[DFT-r2SCAN] Nb₄N₅ [I4̄m2, #119]: bulk modulus B = 325 GPa
[G0W0 from r2SCAN] RaPo [Fm3̄m, #225], start: r²SCAN: minimum over k of E_c(k) − E_v(k) in r2SCAN-based G0W0 = 2.85 eV, ΔE_g (direct minus fundamental, G0W0 from r²SCAN) = 0.00 eV
[r2SCAN+rVV10] Al₄PbCaSi₄O₁₆ [P3̄, #147]: shear modulus = 46 GPa, Young's modulus E = 120 GPa
[DFT-r2SCAN] MnP-type NiSi [Pnma]: spin polarization of the current (negative for minority spin) = 0.00 %, minimum plasma energy ħω_p over all directions = 5.06 eV, highest Drude plasma frequency along any direction = 5.71 eV, ρλ product = 12.9 10⁻¹⁶ Ω m², (ρλ)_min (best transport axis) = 10.9 10⁻¹⁶ Ω m², resistivity–mean free path product along the least favorable axis = 15.2 10⁻¹⁶ Ω m²
[DFT-HSE06] Mg5Cd3Hf4O16 [C2]: calculated energy gap = 4.81 eV
[DFT-HSE06] Au2SiTe3 [Cc]: net spin moment = 0.00 μ_B/atom
[DFT-r2SCAN] Nb6Ni16Ge3As4 [R-3m], (21-31) surface, no spin: E_surf = 1.87 J m⁻²
[DFT-r2SCAN] ZrCuKTeSe₂ [Cmcm, #63], elements: metals: lowest energy change on exchanging the positions of two dissimilar atoms = 2.02 eV
[DFT-r2SCAN] Al₂₄Pt₉Y₄ [C2/m, #12]: crystal density = 7.33 g/cm³, decomposition energy (negative if stable) = -102 meV per atom, cohesive energy = 5.15 eV per atom, total DOS at the Fermi energy = 0.19 per eV per atom
[r2SCAN+rVV10] Ga₁₂La₅SrBa₂ [Pmm2, #25]: bulk modulus B = 44 GPa
[DFT (LDA)] Hf₂ScCdN₂ [P6₃/mmc, #194], neutral V_{N}, at the N-rich extreme: formation energy E_f = 4.97 eV
[r2SCAN+U] CaFe3Ti4O12 [Im-3]: formation energy from the elements = -2.78 eV per atom
[DFT-HSE06] GaIn₃Se₃ [Pnnm, #58]: net spin moment = 0.00 μ_B/atom
[r2SCAN+rVV10] Sn₃Ag₂Ni [P6₃/mmc, #194]: crystal density = 8.53 g/cm³, decomposition energy (negative if stable) = 67 meV per atom, cohesive energy = 3.62 eV per atom, total DOS at the Fermi energy = 0.34 per eV per atom
[DFT-HSE06] NaSr5Ca2MnMo7O32 [P2]: calculated energy gap = 2.29 eV
[MS2] double perovskite Sr2AlTaO6 [Fm-3m]: crystal density = 6.78 g/cm³
[DFT-r2SCAN] chalcopyrite GaInSb₂: shear modulus = 28 GPa, Young's modulus E = 70 GPa
[r2SCAN+rVV10] (111) B₂S₃ surface [Cm, #8] (remark: perhaps lowered by a distortion): E_surf = 0.48 J m⁻²
[DFT-r2SCAN] Pt₂PdBa [Cm, #8]: crystal density = 13.00 g/cm³, decomposition energy (negative if stable) = -3 meV per atom, cohesive energy = 5.06 eV per atom, total DOS at the Fermi energy = 0.52 per eV per atom
[r2SCAN+rVV10] RaCO3 [Pnma], (201) surface: E_surf = 0.55 J m⁻²
[DFT-r2SCAN] In₂Hf₅H₄ [I4/mmm, #139]: mean atomic volume = 15.2 Å³ per atom
[DFT-r2SCAN] Pd₂La [Cmcm, #63]: mean atomic volume = 21.2 Å³ per atom
[first-order quasi-harmonic phonons in HSE06 (with r2SCAN's k-mesh correction)] Zn₆BiIO₁₂ [R3̄, #148]: mean atomic volume at 300 K from the HSE06 hybrid functional with lattice vibrations included = 11.93 Å³ per atom, proportion of the positive thermal expansion contribution cancelled by negative-Grüneisen phonons at 300 K in HSE06 = 3 %
[r2SCAN+rVV10] Sn₄Sc₄Ba₅K [P4/mmm, #123]: formation energy from the elements = -0.60 eV per atom